DFT results

r2SCAN run on half-Heusler PtScSb finished: mean atoms-in-molecules (AIM) basin volume for Sc = 11.2 Å3, mean atoms-in-molecules (AIM) basin volume for Pt = 26.5 Å3, mean atoms-in-molecules (AIM) basin volume for Sb = 26.4 Å3
r2SCAN+rVV10 run on CsSbSe2 in P2_1/c finished: cesium electric field gradient (V_zz) = 4.34 ×10²¹ V/m², Cs-site field-gradient asymmetry parameter = 0.12, magnitude of C_Q(Cs) = 0.360 MHz, highest Cs NQR frequency = 0.077 MHz, antimony electric field gradient (V_zz) = -22.8 ×10²¹ V/m², Sb-site field-gradient asymmetry parameter = 0.73
r2SCAN run on NaNd(SO4)2 in P-1 finished: Nd 5d electron count per atom (filled states) = 1.1, occupied Nd 5d band centre relative to the VBM = -4.02 eV, S 3p electron count per atom (filled states) = 1.2, occupied S 3p band centre relative to the VBM = -6.20 eV, O 2p electron count per atom (filled states) = 4.9, occupied O 2p band centre relative to the VBM = -2.88 eV
r2SCAN run on MgHf2Mn intermetallic in P4/mmm finished: density of states at the Fermi level with spin-orbit coupling = 0.82 per eV per atom, E_coh (SOC) = 4.18 eV/atom
r2SCAN run on Mg2Rh3In2 intermetallic in R-3m finished: unscreened free-carrier plasma energy ħω_p = 4.91 eV, smallest eigenvalue of the unscreened plasma frequency tensor = 4.61 eV, lowest plasmon energy = 11.98 eV, localized surface plasmon resonance quality factor −ε_1/ε_2 at 633 nm = 0.57, solar absorptance α_s (opaque) = 38 %, luminous transmittance of a 10 nm thick film = 36 %
r2SCAN+rVV10 run on Nb5Te8 (niobium telluride) in P312 finished: ΔE_f = -0.54 eV/atom
r2SCAN with spin–orbit coupling run on ordered LiInSe1.5S0.5 in C2 finished: r2SCAN gap with SOC = 2.17 eV
r2SCAN run on Sc4PS3 in I4/mmm finished: DOS at the Fermi level = 0.40 per eV per atom
r2SCAN+rVV10 run on Cs3CaNp3S8 (cesium calcium neptunium sulfide) in R-3m finished: DOS at the Fermi level = 0.27 per eV per atom
r2SCAN run on Hf4AlAs (hafnium aluminum arsenide) in I422 finished: ΔE_f = -0.68 eV/atom
r2SCAN run on Eu3Ga8 in Immm finished: saturation magnetization = 1.02 T, spin polarization at the Fermi level = 48 %
r2SCAN run on LuAgS2 (lutetium silver sulfide) in I4_1/amd finished: ΔE_f = -1.49 eV/atom
r2SCAN run on Ag3ZnAl4 intermetallic in Pmn2_1 finished: single-crystal elastic constant C44 = 45.9 GPa, single-crystal elastic constant C55 = 14.8 GPa, single-crystal elastic constant C66 = 48.4 GPa
r2SCAN run on Pd3Sn2Sb (palladium tin antimonide) in Cmcm, 121Sb Mössbauer resonance finished: Sb IS vs. InSb = 0.11 mm/s, Sb quadrupole coupling constant = -1.21 mm/s, antimony electric field gradient (V_zz) = 2.76 ×10²¹ V/m², Sb-site field-gradient asymmetry parameter = 0.29
r2SCAN+U+rVV10 run on C14H20MnN2O14 in P-1 finished: opposite-spin valence band edge below the VBM = 1.32 eV, energy of the other spin channel's band edge above the conduction band minimum = 0.00 eV
r2SCAN+rVV10 run on TlCsGeO2Se in P-1 finished: Se 4p electron count per atom (filled states) = 4.6, occupied Se 4p band centre relative to the VBM = -1.81 eV